At the r2SCAN meta-GGA level, Ti<sub>2</sub>Sn [I4/mmm] shows a heat of formation of -0.33 eV/atom.
At the r2SCAN meta-GGA level, MgNiB [Pnma] shows a density of 4.70 g cm⁻³, a decomposition energy (negative if stable) of 146 meV atom⁻¹, a cohesive energy per atom of 4.33 eV/atom and a total density of states (TDOS) at E<sub>F</sub> of 0.33 per eV per atom.
According to r2SCAN meta-GGA, TlZnMoO4(OH) [Pnma] has a density of 6.02 g cm⁻³, a decomposition energy (negative if stable) of -9 meV atom⁻¹ and a cohesive energy per atom of 4.54 eV/atom.
According to PBE+D3, Sb2Br3Cl3 [R3] has an atomic volume of 32.6 Å³ per atom.